Calculated properties

- iridium(111) on a brookite-structured titanium dioxide (110) substrate: r2SCAN+rVV10 separation between the metal and substrate slabs 2.05 Å
- ruthenium(0001) on a titanium carbide (110) substrate: r2SCAN+rVV10 separation between the metal and substrate slabs 1.41 Å